{"compound": "bare monoclinic HfO2(-111)", "system": "recoil ejection of Hf from the surface, kick along the outward normal to the Hf atom, which has 6 Hf-O bonds to the surface and lies 0.91 Å below the highest atom, 1.31 nm² cell at 0 K, one trajectory after a recoil of 17.38 eV, the departing fragment being the kicked atoms with any ligands that hung on them, less any that have broken away", "method": "r2SCAN molecular dynamics", "kinetic energy of the departing fragment along the normal (at 143.48 fs) [eV]": 1.46, "kinetic energy of the departing fragment along the normal (at 187.42 fs) [eV]": 0.79, "kinetic energy of the departing fragment along the normal (at 246.3 fs) [eV]": 0.54}